Computed values

HfO2/SiO2 on Si0.75Ge0.25(001) pseudomorphically strained to Si, Si atom (bonded to 1 H at 1.47 Å, 2 Si at 2.31 to 2.33 Å and 1 Ge at 2.39 Å; bonded to the added H; 1.5 Å into the Si0.75Ge0.25 from the Si0.75Ge0.25/SiO2 interface at the channel's upper face) at a Si vacancy with added 4 H (charge 0; 3.0 Å into the Si0.75Ge0.25 from the Si0.75Ge0.25/SiO2 interface at the channel's upper face) in a stack | HSE06 ΔSCF (remark: atoms' shifts narrowly missed their lab check; one small model of the interface; the alloy is an ordered stand-in; the frozen core made Si's shifts 12% too large in test molecules) | core-level Si 2p binding-energy shift (relative to the mean line inside the Si0.75Ge0.25 without the defect): -0.12 eV
first intermediate in the aqueous oxidation of the Si-H bond of SiF3-H by peracetic acid with HF, 3 further explicit waters, etchant at 1 mol/L, its parts already together, multistep oxidation; at this point: adduct | ωB97M-V/SMD//B3LYP-D4 | Si-H Wiberg bond order (bond to the leaving group): 0.83 | intrinsic atomic orbital charge on the central Si: 1.76 e | intrinsic atomic orbital charge on the leaving H: -0.24 e | Si-O Wiberg bond order (new bond): 0.59
indium gallium oxide (amorphous, 1 In per 2 Ga), O atom (bonded to 2 In and 1 Ga; 2.65 Å from the defect) at an O vacancy holding two H (charge +2; as one H on metal and a hydroxyl; the missing O was bonded to 1 In and 2 Ga; nearest metals Ga at 1.9 Å, In at 2.2 Å, Ga at 2.5 Å, Ga at 2.8 Å and Ga at 3.6 Å) | HSE06 on r2SCAN geometries (remark: such values missed their lab check; a learned potential made the glass) | quadrupole coupling C_Q of ¹⁷O: 4.91 MHz
Si40O70 model of amorphous SiOₓ with x = 1.75, reaction Si-Si + HCl → Si-Cl + H-Si of one molecule with one Si-Si bond, single site chosen for a low-energy TS: bond length 2.35 Å, Si under attack bound to 3 O and 1 Si, departing Si bound to 3 O and 1 Si with angles of 102°, 103° and 132° to that bond | r2SCAN+rVV10 (remark: barely checked against measurements; the glass is a bond-switching model; probably about 0.2 eV too low, to judge by coupled cluster on molecules; the highest of 2 saddles) | transition-state energy (relative to the free gas and the empty glass): 0.93 eV | activation barrier (from the molecule's lowest state beside the bond): 1.32 eV
one K atom on free-standing monolayer 1T-PtSe2 with one Pt vacancy | rev-vdW-DF2 on r2SCAN+rVV10 geometries (remark: the same calculation in r2SCAN+rVV10 missed its lab check) | energy relative to an adatom on the pristine sheet (at the transition state for passing through): 0.57 eV
interstitial H in amorphous InGaZnO4 of low density (5.53 g/cm³), 168-atom sample no. 3, Fermi level at the conduction band minimum, against ½H2 | DFT-HSE06 (remark: a learned potential made the glass; not checked against measurements) | formation energy at the most stable site (charge +1): -1.04 eV
a single O adatom on bare ZrN(100) | transition-state theory on rev-vdW-DF2 with r2SCAN+rVV10's prefactor (remark: the same calculation in r2SCAN+rVV10 missed its lab check on barriers; the program warned about an electronic state) | rate per path of hopping in the easiest direction (25 °C): 2.8e+07 s⁻¹ | rate per path of hopping in the easiest direction (100 °C): 2.8e+08 s⁻¹ | rate per path of hopping in the easiest direction (250 °C): 4e+09 s⁻¹ | rate per path of hopping in the easiest direction (400 °C): 1.7e+10 s⁻¹
O_i defect in amorphous In-Ga-Zn oxide, cation ratio In:Ga:Zn = 4:1:1, site hosting a peroxo group at defect charge 0, one O neighboring Zn at 2.01 Å and In at 2.21 and 2.65 Å, its partner In at 2.20 and 2.26 Å, Fermi level at the bottom of the conduction band, with respect to 1/2 O2 | HSE06 (relaxed in HSE06) (remark: a learned potential made the glass; not checked against measurements, and a related check on crystals missed; one site in one model; includes a lasting rearrangement of the glass) | formation energy (charge -1): 0.29 eV
near-surface Cl diffusion into the Si-terminated (112) slab of tetragonal MoSi2, Cl coverage 1.2 atoms/nm², from the most stable surface site to the most stable subsurface site up to 2.15 Å deep | r2SCAN+rVV10 + harmonic transition-state theory on rescaled rev-vdW-DF2 geometries and vibrations (remark: not checked against measurements; a lower route may have been missed; rough, as the saddle is mainly a motion of other atoms; the saddle leads to a state with a displaced host atom) | log10 of the rate constant in s⁻¹ (200 °C): -84.7 | log10 of the rate constant in s⁻¹ (300 °C): -67.9 | log10 of the rate constant in s⁻¹ (400 °C): -56.1
MoC (P-6m2), Ca on Mo's site | PBEsol on r2SCAN geometries (remark: not checked against measurements) | solution energy (against bulk Ca and bulk Mo): 5.29 eV
AlN (aluminum nitride), vanadium substituting for Al, charge -1, spin 3/2, about C1 symmetry, nucleus: Al with 4 N at 1.86 to 1.91 Å, 3.03 Å from the atom with the most spin | DD-PBE0 on HSE06 geometries (remark: the isotropic part lacks core polarization) | isotropic ²⁷Al hyperfine coupling a: 4.79 MHz | axial ²⁷Al hyperfine coupling b (A∥ = a + 2b): 0.65 MHz
decomposition of CH3OH* into CH2OH* and H* over Ir(111) with MeCp preadsorbed at 1.9 × 10¹⁴ cm⁻², slab cell with a surface area of 1.61 nm² | optB88-vdW//rev-vdW-DF2 (remark: not checked against measurements) | reaction energy (each species adsorbed separately): -0.04 eV
Ti3SiC2 (titanium silicon carbide) (P6_3/mmc), vacancy-assisted Ga migration, occupying the Si lattice site, associated with a missing Si atom | DFT-r2SCAN (remark: this method missed its lab check) | activation energy of diffusion at a fixed vacancy concentration: 0.89 eV
cristobalite-like germanium diselenide (I-42d), K_i center | DD-RSH-CAM | distance from the K atom to its nearest neighbour, Se (charge +1): 2.89 Å
Mn substituting for Si at the Σ9 (221)[1-10] symmetric tilt grain boundary in fluorite CoSi2, 0.79 solute atoms per nm² | r2SCAN + Landauer transport (remark: this method missed its lab check on pure metals' clean boundaries; what a magnetic solute adds depends strongly on the functional; the functionals differ on the solute's moment; may not be converged) | specific resistance added to the clean boundary's: 0.82 fΩ m² | specific resistance: 2.80 fΩ m² | mean electron reflection probability: 69.5 % | Landauer conductance per area: 0.2480 ×10¹⁵ S/m²
added carbon atom in amorphous W2C, mean across simulation boxes, uncorrected for zero-point motion | RPBE on rescaled r2SCAN geometries (remark: not checked against measurements; a learned potential made the glass) | solution energy at the most stable site (per atom, from diamond): -0.15 eV
α-cristobalite SiO2(101) with 4.9 single silanols per nm², band of the Si-O stretch of OH bonded to Si (mixed with the bend of OH bonded to Si; the lower in wavenumber of 2 such; one mode per cell) at the reacting site after the step O-H* + Ru(EtCp)(dmpd) → O-Ru(dmpd)* + EtCpH (dmpd = 2,4-dimethylpentadienyl), 1.6 nm² cell | DFT-PBEsol (remark: the product may have lower forms) | mean length of the stretching bonds: 1.632 Å
monoclinic hafnium oxide, Sc_Hf–C_O complex, charge +2, spin 1/2, on the O site with 3 Hf at a mean 2.08 Å, about C1 symmetry, nucleus: O with 4 Hf at 2.11 to 2.29 Å, 2.54 Å from the atom with the most spin | DD-PBE0 on HSE06 geometries | isotropic ¹⁷O hyperfine coupling a: -10.7 MHz | axial ¹⁷O hyperfine coupling b (A∥ = a + 2b): -2.89 MHz | quadrupole coupling eQVzz/h of ¹⁷O: -1.04 MHz | net spin on the atom (in its Voronoi cell): 0.022 electrons
homogeneous gas reaction in which PtCl2(CO)2 oxidatively adds HBr to afford PtHBrCl2(CO)2 | transition-state theory with Eckart tunneling on PBE0-D3(BJ)//ωB97X-D3(BJ) (remark: the same calculation in ωB97M-V missed its lab check on rates; may be far slower at low pressure) | log10 of the rate constant in cm³ molecule⁻¹ s⁻¹ (100 °C, high-pressure limit): -35.8 | log10 of the rate constant in cm³ molecule⁻¹ s⁻¹ (200 °C, high-pressure limit): -31.0 | log10 of the rate constant in cm³ molecule⁻¹ s⁻¹ (300 °C, high-pressure limit): -27.9 | log10 of the rate constant in cm³ molecule⁻¹ s⁻¹ (400 °C, high-pressure limit): -25.7
Si on Ga's site with added H near the interface of Al2SiO5 on GaN(0001), 3.5 Å into the GaN from interface 1, the Ga face, (0001), of GaN against Al2SiO5 | TASK (remark: one site in one model; a metastable level in HSE06; the passivant doesn't stay bonded at the defect; the same calculation in HSE06 missed its lab check) | transition level above valence band of GaN (+1/0): 0.75 eV
V2N (divanadium nitride) (P-31m), vacancy-assisted Pd migration, occupying the V lattice site, associated with a missing V atom | PBEsol on r2SCAN geometries (remark: the same calculation in r2SCAN missed its lab check) | activation energy of diffusion at a fixed vacancy concentration: 2.37 eV
F on O's site in amorphous Ga-Zn oxide (Ga:Zn = 1:2), at an O site originally bonded to Ga at 1.83 Å, Ga at 1.85 Å, Zn at 1.99 Å | DD-PBE0 (remark: a learned potential made the glass; not checked against measurements; one site in one model; one of its charges may have a lower form; includes a lasting rearrangement of the glass) | transition level below conduction band (+1/-1): -0.08 eV
a free-standing (111) film of 5 cation layers cut from cubic (fluorite, Fm-3m) CeO2, with 5 HF taken up on each face per 51 Å² cell | PBEsol on r2SCAN+rVV10 geometries (remark: not checked against measurements) | surface energy (mean of both faces, relative to the crystal and free HF at 0 K): -1.0 J/m2 | energy relative to the bulk cubic (fluorite, Fm-3m) phase and free HF at 0 K: -320.8 meV per cation | energy change from the bare film (per HF taken up, negative if favorable): -1.168 eV
a-In–Ga–Zn–O with cation ratio In:Ga:Zn = 1:2:1, O atom (bonded to 2 In and 2 Ga; 3.04 Å from the defect) at an O vacancy holding one H (charge -1; as H on metal; the missing O was bonded to 1 In, 1 Ga and 1 Zn; nearest metals In at 1.6 Å, Zn at 1.9 Å, Ga at 2.1 Å, Ga at 3.1 Å and Ga at 3.3 Å) | DFT-r2SCAN (remark: not checked against measurements; a learned potential made the glass; it may ionize in a larger cell; metals trap two of the electrons, and in HSE06 such forms are almost never as stable as charge +1; includes a lasting rearrangement of the glass; without the cell's charged background, about 0.2 eV higher per unit of positive charge; with the core hole its sign may differ) | initial-state O 1s binding-energy shift (relative to its element's mean in the defect-free film): 0.28 eV | initial-state O 1s binding-energy shift (relative to the same atom without the defect): 0.08 eV
(001)-oriented SrVO3/P4mm-PbZr0.5Ti0.5O3/SrVO3 heterostructure with SrO-terminated electrodes under short-circuit boundary conditions, 17 cation planes thick, ending in (Zr,Ti)O2, ordered alloy, cubic perovskite SrVO3 strained to fit the film, abrupt single-domain model, at the interface that the polarization points toward | r2SCAN+rVV10 (remark: not checked against measurements) | areal density of contacts from the film's Ti to the electrode's Sr: 12.6 per nm² | shortest length of contacts from the film's Ti to the electrode's Sr: 3.56 Å | mean length of contacts from the film's Ti to the electrode's Sr: 3.56 Å | areal density of contacts from the film's Zr to the electrode's Sr: 12.6 per nm² | shortest length of contacts from the film's Zr to the electrode's Sr: 3.61 Å | mean length of contacts from the film's Zr to the electrode's Sr: 3.61 Å
an extra Co atom in amorphous HfAl2O5, charge +1, Fermi level at mid-gap, mean over cells' lowest sites | PBEsol on r2SCAN geometries (remark: not checked against measurements; a learned potential made the glass) | solution energy (against bulk Co): 1.63 eV | solution energy (against a free Co atom): -4.19 eV
clean anatase TiO2(101), F atom (in ClF2; bonded to Cl; F-Cl 1.64 Å) of reacted ClF3 (split into ClF2 (on O) and F (on Ti)), adsorbate coverage of 0.86 per nm² | r2SCAN+rVV10 (remark: other products may be lower) | height above the adsorbate-free surface's top heavy atom: 1.6 Å
IrO2 (iridium oxide) (P4_2/mnm), V solute, Δμi ≤ 0 and vacancy E_f ≥ 0 as the only bounds on the rich limits, no limits from other compounds | DFT-r2SCAN (remark: not checked against measurements) | equilibrium activation energy of diffusion as an interstitial, from its most stable site (Ir-rich): 4.43 eV | equilibrium activation energy of diffusion as an interstitial, from its most stable site (O-rich): 7.29 eV
pristine GaN(10-10), N atom (in C2H6N; bonded to 2 C, and to Ga of the surface) of reacted SiH(NMe2)3 (split into C4H13N2Si (on Ga and N) and C2H6N (on Ga)), adsorbate coverage of 1.01 per nm² | r2SCAN ΔSCF on r2SCAN+rVV10 geometries (remark: not checked against measurements; other products may be lower) | core-level N 1s binding-energy shift (relative to N bonded to 2 C and Si in gaseous SiH(NMe2)3): -1.15 eV | initial-state part of the N 1s shift (relative to N bonded to 2 C and Si in gaseous SiH(NMe2)3): 0.49 eV | final-state (screening) part of the N 1s shift (relative to N bonded to 2 C and Si in gaseous SiH(NMe2)3): -1.64 eV
Ge–Ge bond-breaking reaction of N(CH3)4⁺/OH⁻ with Ge(GeH3)3-GeH3, a cluster model for germanium, in water, 3 additional explicit water molecules, 1 M preassociated etchant, direct pathway without adduct formation | r2SCAN-D4/SMD//B3LYP-D4 (remark: this method missed its lab check; ωB97M-V's barriers for Ge and SiGe are far above those from measured etch rates) | Gibbs energy barrier at 25 °C (largest rise from the reactants or any minimum reached first): 105.3 kJ/mol | log10 of the Eyring rate per bond in s⁻¹ (25 °C, 1 mol/L of preassociated etchant): -5.7
AuAl2 (purple plague) (Fm-3m), Zn_Au center | DFT-r2SCAN (remark: not checked against measurements) | solution energy (against bulk Zn and bulk Au): 1.43 eV
the gas-phase reaction TaF4(NMe2) → TaHF4 + MeN=CH2 | transition-state theory on ωB97M-V//PBE0-D3(BJ) (remark: not checked against measurements; the saddle lies below the separated products) | log10 of the high-pressure rate constant in s⁻¹ (400 °C): -1.1